Simulation summary

r2SCAN+rVV10 gives (dimethylamino)trimethylsilane adsorbed on β-Si₃N₄(0001) slab carrying 6.0 OH and 6.0 NH surface groups per nm² (surface cell area 1.50 nm²) (remark: the slab has a lower form) a change in surface dipole moment per simulation cell upon adsorption (positive when its positive end faces outward) of 0.76 e Å, a ZPVE contribution to the adsorption energy of 0.01 eV and an entropy of adsorption in the harmonic approximation at 250 °C and 1 bar of -184 J/(mol K). r2SCAN+rVV10 gives 2,2,6,6-tetramethyl-3,5-heptanedione (enol) adsorbed on clean Ru(0001) (surface cell area 1.57 nm²) a change in surface dipole moment per simulation cell upon adsorption (positive when its positive end faces outward) of 0.88 e Å, a Φ(with adsorbate) − Φ(without adsorbate) of -1.04 eV, a ZPVE contribution to the adsorption energy of -0.15 eV and an entropy of adsorption in the harmonic approximation at 250 °C and 1 bar of -236 J/(mol K).